Computed values

Formula & Symmetry & System & Theory & Remark & Result \\
\hline
monoclinic NiCo$_2$Se$_4$ & - & (001) surface plane, 10.5 Å film & TM & - & E$_{vac}$ − E$_F$ 5.1 eV \\
Zr$_2$VCN$_2$ & P3m1, #156 & Mo$_{V}$, 1 in 4 & DFT-PBEsol & - & density of states within about 0.4 eV of the Fermi energy 0.431 states/eV per atom \\
Ba$_5$Au$_2$Bi intermetallic & Fmmm, #69 & Rb$_{Ba}$ (14-fold site), 1 in 20 & DFT-PBEsol & - & calculated occupied-unoccupied gap 0.000 eV \\
Pt4Cu5Ge & P-1 & neutral Pt vacancy (next to 7 Cu, 2 Ge and 3 Pt), 30-atom cell, from the pure elements & PET-OMat-S (machine-learned potential) & - & E$_f$ 1.3 eV \\
In$_4$Se$_3$S & Pm, #6 & ultrathin sheet, 2 layers & HISS & doubtful & EA 4.3 eV \\
MgIn6Sn2 & P-3m1 & (0001) surface, 9.9 Å film & DFT (LDA) & doubtful & γ$_{surf}$ 0.6 J m-2 \\
Ti$_3$Cu$_2$Al$_4$ intermetallic & C2/m, #12 & (001) surface plane, 20.3 Å film & DFT-HSE06 & - & E$_{vac}$ − E$_F$ 4.2 eV \\
titanium orthosilicate (TiSiO$_4$) & P6$_3$mc, #186 & neutral Va$_{O}$ (site 1 of 2), 36-atom cell, from the pure elements & DFT-PBEsol & - & E$_f$ 5.7 eV \\
Pd$_5$Zn intermetallic & C2/m, #12 & - & SG4 & - & volume per atom 14 Å³ per atom \\
β-ditantalum nitride & - & B$_{N}$ (site 2 of 2), 1 in 9 & DFT-PBEsol & - & density of states within about 0.4 eV of the Fermi energy 0.316 states/eV per atom \\
InSn$_3$ intermetallic & P$\bar{6}$m2, #187 & (11$\bar{2}$0) surface plane, 6.6 Å film & DFT-r2SCAN & - & E$_{vac}$ − E$_F$ 4.2 eV \\
W$_4$Os$_8$Ga$_3$Sn intermetallic & I4/mmm, #139 & - & PET-OMAD-S (machine-learned potential) & - & Voigt–Reuss–Hill shear modulus 91.68 GPa; Young's modulus E in the Hill approximation 247.6 GPa; max. Γ phonon freq. (computed cell) 242.9 cm⁻¹; ν$_H$ 0.350; v$_L$ (polycrystal) 4.662 km/s; transverse sound velocity v$_t$ of the polycrystalline aggregate 2.237 km/s \\